At the PBEsol level, ScPdCu3Ni (space group R3m) shows a formation energy of -0.38 eV/atom.
At the LMBJ level, RbLiSe (space group P-6m2) shows an electron effective mass of 0.39 m_e.
At the r2SCAN level, Al5As4Sb (space group Imm2) shows a formation energy of -0.54 eV/atom.
According to PBEsol, SrHfP2O8 (space group P-3) has an elastic Debye temperature of 408.1 K.